Ni2Al3 (space group I4/mmm), -1.2% uniaxial strain along [100] by r²SCAN → volume 12.4 Å^3/atom
Pb2ZrO2Se2 (space group I4/mmm, #139), +3% uniaxial strain along [110] by r2SCAN+SOC → effective mass of electrons 0.32 m_0